Calculated properties

Within PBE, the (110) surface of zircon-type ScPO4 (I41/amd) (4.7 Å film) is found to have a VBM depth below vacuum of 7.84 eV.
the Si₃GeSn₂ (100) surface (I4̄m2, tetragonal) (4.1 Å film, hydrogen-capped) was studied in PBEsol, where its VBM depth below vacuum equals 4.84 eV.